According to HSE, Sr3Sc4O9 in R3 has an E_f of -3.37 eV per atom.